{"compound": "W3TaS3Se5", "space_group": "Cm", "system": "neutral Ta self-interstitial, 24-atom cell", "method": "r2SCAN+rVV10", "remark": "doubtful: the cells may differ in a second way, such as a distortion that only some of them made, so their differences needn't come from the stated change", "DOS within ~0.4 eV of EF [states/eV per atom]": 0.257}
{"compound": "MoPd7", "space_group": "I4/mmm", "system": "(100) surface, 7.8 Å film", "method": "r²SCAN", "average distance from each atom to its closest neighbor [Å]": 2.636, "slab thickness d between the centres of the outermost atoms [Å]": 6.151, "smallest interatomic separation [Å]": 2.544}